DFT (PBE) predicts that Pb3ZrTi2O9 [#164] has an incompressibility of 118 GPa.
DFT (PBEsol) predicts that TiVO4 [Cmmm] (-2.4% biaxial strain in the (100) plane) has a length of lattice vector a of 6.498 angstrom, a b of 6.345 angstrom, a unit cell dimension c of 2.806 angstrom, a ρ_calc of 4.674 g/cm³, an average nearest-neighbor distance of 1.895 angstrom and a shortest V–X distance (X in the first shell) of 1.870 angstrom.